{"compound": "baddeleyite-type HfO2", "system": "In-on-Hf substitution next to a Nb-on-Hf substitution, net magnetization 0 μB (q = 0), 1 μB (q = -1)", "method": "r2SCAN", "remark": "such energies were too low in their lab check", "vertical emission energy if radiative (electron capture at charge 0) [eV]": 0.38, "vertical photoionization energy (electron release from charge -1) [eV]": 2.05}